DFT results

* MnGe2 (I4/mcm), substitutional Zn impurity at the Mn site, sublattice concentration 1/8: r2SCAN+rVV10 (remark: doubtful: it includes the strain energy of another functional's geometry) substitution energy 0.9 eV
* In2PAs (010) (Cm), d_slab = 8.5 Å: r²SCAN surface energy 0.6 J/m²
* In5PAs2Sb2 (Imm2), (100) surface, 6.6 Å film: r²SCAN electron affinity 4.4 eV
* Cd3MgS2Se2 (11-20) (R3m), d_slab = 6.3 Å: HSE03 (remark: doubtful: it includes the strain energy of another functional's geometry) surface energy 0.4 J/m²